Computed values

formula  symmetry  system  method  remark  result
hydroxylated tetragonal SrTiO3(001), SrO-ended, with 3.3 OH that bridge two Sr and 3.3 lattice OH per nm²  -  etch step *Sr + *OH + HI(g) → *Sr-I + H2O(g) (HI turning OH into H2O, with its I going to Sr), 1.21 nm² cell  rev-vdW-DF2//r²SCAN+rVV10  not checked against measurements; the surface is metastable, as it has a lower form  ΔEr from isolated reactants to desorbed products -1.15 eV
amorphous phase of In-Ga-Zn-O with 1:1:2 cation stoichiometry  -  Zn atom (bonded to 4 O at 1.84 to 2.05 Å), defect-free, quenched sample 4  r²SCAN with semicore states  such values missed their lab check; a learned potential made the glass  ⁶⁷Zn quadrupole coupling C_Q (eQV_zz/h) -29.4 MHz
amorphous SiO₂ with 4.1×10¹⁴ OH/cm²  -  methanesulfonic acid adsorbed, 1.45 nm² cell, gas at 10 Pa  transition-state theory on r²SCAN+rVV10  not checked against measurements; one patch of a glass that a learned potential made; the slab has a lower form  log10 of the equilibrium fractional coverage by the intact molecule at 250 °C, ignoring reactions -2.7
tetragonal (P42/nmc) ZrO2  -  clamped to the polar phase's (001) plane at -1% biaxial strain, in its own lowest orientation  r²SCAN+rVV10  -  effective coordination number of Zr 6.7; mean bond length at Zr sites 2.150 Å; effective coordination number of O 3.3; mean bond length at O sites 2.150 Å
a 3-atom Ta cluster on Si(111), with one H on each top Si atom  -  lowest form found, including any reaction with the surface  rev-vdW-DF2  the same calculation in r2SCAN+rVV10 missed its lab check; it reacts with the surface, and a lower structure may well be missing  binding energy per atom relative to isolated adatoms (positive = bound) 1.51 eV; excess energy per atom relative to the bulk metal 2.02 eV; mean adsorption energy per atom relative to free atoms (positive = exothermic) 6.24 eV
NH₂⁺ + SiF₂(NH₂) + 2e⁻ fragmentation channel of gas-phase SiF₂(NH₂)₂ under electron impact  -  -  r²SCAN-D4//ωB97X-D3(BJ)  not checked against measurements  0 K thermochemical threshold energy 15.80 eV
H2S adsorbed on fluorinated hexagonal La2O3(0001), with 15.0 F per nm²  -  coverage 0.83 per nm², intact  RPBE-D3//r²SCAN+rVV10  not checked against measurements; one of several forms of this termination; the surface is metastable, as it has a lower form  adsorption energy (negative if bound) -0.41 eV
monolayer MoS2, after adsorbing 11.5 O per nm²  -  reaction 1/2 O2(g) → O(surface), 1.40 nm² cell  rev-vdW-DF2//r²SCAN+rVV10  not checked against measurements; a rebuilt layer, which a real surface needn't reach  mean energy of reaction for building up this coverage from zero -1.21 eV; average reaction energy from 8.6 per nm² to this coverage -1.30 eV
Sc–W pair (neutral atoms, isolated)  -  lowest electronic state found, relative to the separate atoms  scalar-relativistic ωB97M-V  not checked against measurements; lacks spin-orbit coupling, which matters here  interaction energy at a separation of 1.6 Å 5.052 eV; interaction energy at a separation of 1.8 Å 0.422 eV; interaction energy at a separation of 2 Å -0.826 eV
amorphous InZnO_x (In/Zn = 1/2)  -  Zn atom (neighbours O at 1.90, 1.93, 1.99 and 2.14 Å; H at 1.70 Å; nearest metal Zn at 3.02 Å; 1.7 Å from the defect) at interstitial H (charge 0; as H on metal; nearest metals Zn at 1.7 Å, In at 2.0 Å, Zn at 2.3 Å, In at 2.8 Å and In at 2.9 Å)  LAK on r²SCAN geometries  a learned potential made the glass; the structure isn't a minimum in HSE06; this form is never the stable one in HSE06  s contribution to the local spin moment in the PAW sphere -0.012 electrons; spin-up minus spin-down p occupancy of the atom's PAW sphere -0.011 electrons; d spin density integrated over the atom's PAW sphere 0.094 electrons
amorphous phase of In-Ga-Zn-O with 1:1:4 cation stoichiometry  -  Ga atom (bonded to 4 O; 3.27 Å from the defect) at an O vacancy holding two H (charge +2; as one H on metal and a hydroxyl; the missing O was bonded to 1 Ga and 2 Zn; nearest metals Ga at 1.8 Å, Zn at 1.9 Å, Zn at 2.9 Å, Ga at 3.3 Å and Zn at 3.4 Å)  DFT (r2SCAN)  not checked against measurements; a learned potential made the glass; without the cell's charged background, about 0.2 eV higher per unit of positive charge; with the core hole its sign may differ  ΔEB(Ga 1s, initial state) with respect to the pristine-film Ga average -0.04 eV; Ga 1s BE shift (initial state only, same atom, defective minus pristine) 0.02 eV
an isolated pair of neutral Ge and Hg atoms  -  lowest electronic state found, relative to the separate atoms  scalar-relativistic PBE0  not checked against measurements  interaction energy at a separation of 1.4 Å 34.52 eV; interaction energy at a separation of 1.5 Å 22.02 eV; interaction energy at a separation of 1.6 Å 13.94 eV; interaction energy at a separation of 1.8 Å 5.261 eV; interaction energy at a separation of 2 Å 1.582 eV; interaction energy at a separation of 2.2 Å 0.083 eV
clean alpha-Al₂O₃ (0001)  -  ordered monolayer of the phosphonic acid C12H11O3P (R-PO(OH)2 → RPO3H* + H*, R = biphenyl-4-yl, H* on a surface anion), 2.56 molecules per nm², 1 per cell  rev-vdW-DF2  this kind of calculation missed its lab check; protons moved, so the layer isn't quite the equation's product; includes a rearrangement of the surface  z_max(molecules) − z_max(uncoated surface), excluding H atoms 11.4 Å
reaction 7 Al(CH3CH(CH2)CH3)3(g) + Ti(CH3)2Cp2(g) → Al3Ti(s) + 2 Al(CH3CH(CH2)CH3)2(CH3)(g) + 2 AlCp(g) + 17 CH3C(CH2)CH3(g) + 17/2 H2(g)  -  -  RPBE//rev-vdW-DF2  this method missed its lab check, putting depositions too far uphill  electronic energy of reaction 8.74 eV; ΔG_rxn (200 °C, each gas at 1 bar) -9.28 eV; ΔG_rxn (300 °C, each gas at 1 bar) -12.49 eV; ΔG_rxn (400 °C, each gas at 1 bar) -15.71 eV
gas-phase EI fragmentation CClBr₂ + e⁻ → [CBr₂]⁺ + Cl + 2e⁻  -  -  PBE0-D3(BJ)//ωB97X-D3(BJ)  not checked against measurements  0 K thermochemical threshold energy 11.80 eV
removal of one oxygen atom from an isolated ClO₃ molecule to leave ClO₂  -  -  r²SCAN-D4//ωB97X-D3(BJ)  not checked against measurements  bond dissociation energy (BDE) at 0 K 1.85 eV
N₂(ads) → 2 N(ads) on Mo(110) with 10.7 preadsorbed F atoms per nm²  -  1.12 nm² cell  harmonic transition-state theory on RPBE//rev-vdW-DF2  the layer has a lower arrangement that the search missed; the layer rearranges into a higher form than its reference, and a lower one may exist; any barrier to entering the layer is left out  log10 of the reactive sticking probability at 300 °C, assuming no blocking by the layer -8.5
adlayer of atomic O on Ni-terminated δ-Ni₂Si(100) (axes b < a < c)  -  1.05 nm² cell  optB88-vdW//rev-vdW-DF2  not checked against measurements; the surface itself rearranges  ΔEf per adsorbate at 7.6 nm^-2 vs. O₂(g), mean -2.58 eV; ΔEf per adsorbate at 9.6 nm^-2 vs. O₂(g), mean -2.55 eV
Cu₄NaS₄  P-3m1  r2SCAN structure  LAK + Boltzmann transport with a constant mean free path  not checked against measurements  orbital contribution to the transverse MR ratio (3-axis avg., B·λ = 100 T·nm) 0.95 %; orbital contribution to the transverse MR ratio (3-axis avg., B·λ = 1000 T·nm) 43 %; three-axis-averaged longitudinal orbital magnetoresistance at Bλ = 100 T·nm 1.6 %; three-axis-averaged longitudinal orbital magnetoresistance at Bλ = 1000 T·nm 35 %
decomposition of chemisorbed or physisorbed CH₃CH(C)CH₃ to surface-bound CH₃C(C)CH₃ and H on Al/Co-terminated CoAl(110)  -  -  harmonic transition-state theory on RPBE//rev-vdW-DF2  -  log10 of the forward rate constant in s⁻¹ at 200 °C 5.9; log10 of the forward rate constant in s⁻¹ at 300 °C 7.2; log10 of the forward rate constant in s⁻¹ at 400 °C 8.1; 300 °C reverse rate constant per site at unit coverages, log10(k/s⁻¹) 4.9
CH₃CH(CH₃)NCCH₃ on Ni/Si-terminated NiSi(111)  -  -  rev-vdW-DF2  -  shortest adsorbate-to-substrate C–Si bond distance 1.91 Å; shortest adsorbate-to-substrate N–Si bond distance 1.86 Å; longest intra-adsorbate C-C bond length 1.53 Å; longest C-N bond length in the adsorbate 1.49 Å
a-InGaZnO₄ (cooling rate 3 K/ps)  -  O atom (bonded to 1 In and 3 Zn; 3.34 Å from the defect) at an O vacancy holding one H (charge +1; as H on metal; the missing O was bonded to 2 Ga and 1 Zn; nearest metals Ga at 1.8 Å, Ga at 2.0 Å, Zn at 2.7 Å, Zn at 2.9 Å and Zn at 3.2 Å)  LAK on r²SCAN geometries  such values missed their lab check; a learned potential made the glass  C_Q (e²qQ/h) of ¹⁷O 0.87 MHz
gas-phase reaction AlH2(SH) → AlH2 + SH  -  -  CCSD(T)//PBE0-D3(BJ)  not checked against measurements  bond dissociation enthalpy at 298 K 402.2 kJ mol⁻¹
clean Si(001)-2×1  -  reaction GeH4(g) → GeH3* + H* (dissociative adsorption; GeH3 goes to the Ge atom and H to the Si atom) at the two atoms of one dimer (bare Si and bare Ge), 2.36 nm² cell  transition-state theory on rev-vdW-DF2//r²SCAN+rVV10  r2SCAN+rVV10 missed its lab check on barriers  base-10 logarithm of the per-site rate (s⁻¹, per free site) of barrier crossing from the gas at 1 Torr and 400 °C 2.4; base-10 logarithm of the per-site rate (s⁻¹, per free site) of barrier crossing from the gas at 1 Torr and 600 °C 2.6; base-10 logarithm of the per-site rate (s⁻¹, per free site) of barrier crossing from the gas at 1 Torr and 800 °C 2.7; base-10 logarithm of the per-site rate (s⁻¹, per free site) of barrier crossing from the gas at 1 Torr and 1000 °C 2.9; log10 of the rate constant in s⁻¹ from the adsorbed state at 400 °C 9.1; log10 of the rate constant in s⁻¹ from the adsorbed state at 600 °C 9.9